Calculated properties

When chalcopyrite ZnGeAs2 (I-42d) is calculated with GW (G0W0@r2SCAN), the calculated electronic band gap is 1.11 eV. Measurements on it find a band gap of 1.15 eV. We ran r2SCAN+rVV10 on HgCl₂ (P3m1) (remark: without LO-TO splitting) and found that its maximum zone-center phonon frequency (no LO-TO splitting) is 221 1/cm. When SrCo₂In₂ (I4/mmm) (in the SrIr₂In₂ lattice) is calculated with HSE, the mean density of states in a window of roughly ±0.2 eV centred on E_F is 0.520 states/eV per atom, the degree of spin polarisation around E_F is -9.70 % and the highest spin moment of any atom is 1.986 μ_B. When TiMn₃Au₈ (Immm) is calculated with PBEsol+DMFT, the calculated electronic band gap is 0.00 eV. We ran PBEsol+DMFT on Pd₂Tl₃ (P3̄m1) ((101̄0)-plane biaxial strain: -0.8%) and found that its max. long-lived d moment (PM state) is 0.000 μ_B, its largest instantaneous d-shell magnetic moment is 0.671 μ_B and its quasiparticle mass enhancement 1/Z is 1.011. We ran r²SCAN on Ba₂Y₂Ag₂S₄TeSe (Amm2) (remark: doubtful: the cell and its end members may not have kept one structure) and found that its ΔE_mix vs. Cmcm BaYAgS₂Se and Cmcm BaYAgS₂Te is 6.714 meV per atom. We ran GGA-PBEsol on Lu₂TaNbSe₈ (C2) and found that its mean density of states in a window of roughly ±0.4 eV centred on E_F is 0.151 states/eV per atom, its Voigt–Reuss–Hill shear modulus is 30.00 GPa, its VRH Young's modulus is 78.81 GPa, its maximum zone-centre vibrational frequency of the computational cell is 274.7 1/cm, its ΔE_mix vs. C2/c LuNbSe₄ and C2/c LuTaSe₄ is -0.203 meV per atom and its VRH Poisson's ratio is 0.313. We ran HSE on SrAc₂S₂H₄ (I4/mmm) and found that its calculated direct band gap is 2.833 eV.